First-principles data

Task: estimate the PBEsol result for randomly placed Al vacancies in AlNi3 [Pm-3m, No. 221] (12.0 per 100 lattice sites, i.e. 48% of the Al sublattice, ferromagnetic initialization) (remark: any ferromagnetism of this host is weak, and may not be real; the lattice partly rebuilt itself on relaxing; a cell changed shape, which a film might not allow).
Answer: site-averaged absolute magnetic moment 0.28 μB and maximum absolute atomic magnetic moment 0.70 μB

Task: estimate the PBEsol on r²SCAN+rVV10 geometries result for an MFM capacitor at V = 0 (film: Pca21 Hf0.5Zr0.5O2 (001), both electrodes: W (110)) (8 cation planes thick, ordered alloy, bcc W strained to fit the film, abrupt single-domain model, polarization counted from cubic fluorite, with Mg in place of all the outermost cations and 1 O removed for each outermost cation at its top interface, polarized away from the top interface) (remark: the same calculation in HSE06 missed its lab check; the film became distorted at an interface).
Answer: n-type Schottky barrier with polarisation pointing away from the interface 2.39 eV, EC − EF at the interface that the polarisation points towards 1.66 eV, φBp at the interface where P points from the electrode into the film 1.68 eV and EF − EV at the interface that the polarisation points towards 2.41 eV

Q: What does RPBE//rev-vdW-DF2 give for the reaction Ni(EtCp)2* → Ni(cyclo[C(CHCH3)CHCHCHCH])(EtCp)* + H* on Ni/Si-terminated NiSi(111) precovered with 3.9 I per nm² (cell cross-section 1.54 nm^2) (remark: the layer rearranges into a higher form than its reference, and a lower one may exist)?
A: The transition-state energy relative to that on the clean surface, both referenced to the gas phase is 1.02 eV.

Q: What does PBEsol on HSE06 geometries give for the Cl–N complex (Cl_O–N_O) in alpha-Al2O3 (charge +1, spin 1/2, about C1 symmetry, nucleus: Cl with 4 Al at 2.15 to 2.32 Å, part of the defect, 2.61 Å from the atom with the most spin)?
A: The ³⁵Cl NQCC is 13.7 MHz and the site spin magnetisation (Voronoi-cell integration) is 0.067 electrons.

Task: estimate the PBE0-D3(BJ)/SMD//B3LYP-D4 result for the hydrolysis of the Si–O bond of Si(OH)3-OH in aqueous solution (associative mechanism, in pure water, 2 extra water molecules treated explicitly) (remark: this method missed its lab check).
Answer: ΔG of the reactant complex vs. separated reactants (25 °C) 9.1 kJ/mol, relative Gibbs energy of the intermediate adduct (25 °C, separated reactants taken as zero) 91.2 kJ/mol and G(product complex) − G(separated reactants) at 25 °C 7.5 kJ/mol

Q: What does rev-vdW-DF2 give for solid Hf(C8H14NO2)2(NEt2)2 (C8H14NO2 has SMILES COCCN=C(C)C=C(C)[O-]) (molecular crystal, SG P21/c, 4 f.u./primitive cell, hypothetical packing modeled on the Zr analog)?
A: The average Hf-O bond distance is 2.064 Å, the average Hf-N bond distance is 2.222 Å, the min. intermol. H-H dist. is 2.20 Å, the shortest C···H contact between neighbouring molecules is 2.78 Å and the shortest O···H contact between neighbouring molecules is 2.70 Å.

Q: What does PW6B95-D3(BJ)//ωB97X-D3(BJ) give for the vapor-phase ligand metathesis of IrCl(CO)3 with SiH2Cl2 giving IrH(CO)3 and SiHCl3 (remark: not checked against measurements)?
A: The 298 K reaction enthalpy is -23.7 kJ/mol.

Task: estimate the HSE06 + transition-state theory with r²SCAN prefactors result for interstitial H in amorphous In-W oxide (In:W = 5:1) (mean over samples) (remark: a learned potential made the glass; the activation energy is too high, to judge by measurements on In-Ga-Zn oxides).
Answer: activation energy for defect diffusion (charge +1, 100–400 °C) 1.31 eV

Q: What does TASK give for Ge on Ga's site with added H near the interface of Al2O3 on GaN(0001) (3.5 Å from the Al2O3/Ga-face GaN(0001) interface (interface 1), on the GaN side) (remark: one site in one model; one charge is only metastable; the passivant doesn't stay bonded at the defect; its depth differs with its charge; the same calculation in HSE06 missed its lab check)?
A: The Et − Ev (+2/+1), GaN is 3.97 eV.

Task: estimate the rev-vdW-DF2 result for CH3CH2I(ads) → C2H5(ads) + I(ads) on Ru(0001) with 0.6 nm⁻² of preadsorbed para-cymene (1.59 nm² cell, cymene: p-cymene) (remark: not checked against measurements).
Answer: reaction energy at infinite separation of the adsorbed species -1.53 eV

Task: estimate the r2SCAN result for the recoil ejection of AlCl from the surface of clean Al(111) + 4.8 Cl/nm² (kick along the outward normal to the group fragment of 1 Al and 1 Cl as a whole, which has 3 Al-Cl bonds to the surface and whose Al lies 2.08 Å below the highest atom, 0.83 nm² cell at 0 K).
Answer: average Al-Cl bond length to the surface before the kick 2.18 Å, Al-Cl interatomic distance within the group, before the kick 2.08 Å, group Bader charge q_Bader before recoil 1.59 e, net atomic charge from Bader analysis of the Al atom about to be kicked 2.38 e and mean Bader charge ⟨q_Cl⟩ of its bonding partners before the recoil -0.84 e

Task: estimate the r²SCAN with a full core hole result for an O atom (neighbours Zn at 1.83 Å (which has 3 O), Zn at 2.07 Å (4 O), Zn at 2.08 Å (4 O), Zn at 2.09 Å (4 O); 2.38 Å from the defect) at an O vacancy (charge +2; the missing O was bonded to 1 In and 3 Zn; nearest metals Zn at 2.1 Å, Zn at 2.3 Å, In at 2.6 Å, Zn at 2.9 Å and Zn at 2.9 Å) in amorphous In-Zn oxide (In:Zn = 1:2) (1 eV broadening, energy scale calibrated to ZnO's measured peak) (remark: such values missed their lab check; a learned potential made the glass).
Answer: O K-edge absorption onset at a cross section of 0.25 Mb 531.51 eV, centroid energy of the O K-edge absorption spectrum between 528 and 548 eV 538.43 eV, X-ray absorption peak energy Ep (O K edge, 1st of 3 peaks) 533.3 eV, position of the 2nd of 3 oxygen K-edge absorption peaks 537.9 eV and O K-edge absorption peak energy (3rd of 3 peaks) 543.7 eV

Q: What does optB88-vdW//rev-vdW-DF2 give for the reaction HfH(NH2)CpCl* → Hf(NH2)CpCl* + H* on Hf/N-terminated HfN(100) (remark: the same calculation in rev-vdW-DF2 missed its lab check)?
A: The activation energy from the adsorbed reactant is 0.97 eV.

Task: estimate the HISS result for Cl_i in a-Ga-Zn-O (Ga:Zn = 1:2) (averaged over sites, EF = CBM, ½Cl2 reference) (remark: a learned potential made the glass; not checked against measurements).
Answer: formation energy in charge state -1 -2.14 eV

Q: What does harmonic transition-state theory on optB88-vdW//rev-vdW-DF2 give for the reaction AlH3(N(CH3)3)* → AlH2(N(CH3)3)* + H* on Al/Sc-terminated Al3Sc(111) precovered with 2.5 Me-amd per nm² (2.03 nm² cell, Me-amd: N,N'-dimethylacetamidinate) (remark: the same calculation in rev-vdW-DF2 missed its lab check on clean surfaces' barriers; the layer rearranges into a higher form than its reference, and a lower one may exist; it may split as it lands; may be too fast, as any rise to the separated fragments isn't counted)?
A: The log10 of the forward rate constant in s⁻¹ at 200 °C is 11.8, the log10 of the forward rate constant in s⁻¹ at 300 °C is 12.0 and the log10 of the forward rate constant in s⁻¹ at 400 °C is 12.1.

Q: What does PBEsol ΔSCF on r²SCAN+rVV10 geometries give for an F atom (in F5Mo; bonded to Mo; F-Mo 1.85 Å) of reacted MoF6 (split into F5Mo (on O and Sn) and F (on Sn)) on clean rutile SnO2(110) (θ = 0.78 nm⁻²) (remark: its lab check passed, but had no case like this; other products may be lower; less sure, as electrons probably drifted into a level that the hole pulls down)?
A: The F 1s core-level binding energy (CLBE, from the surface's pre-adsorption vacuum level, aligned to one measured peak) is 691.04 eV.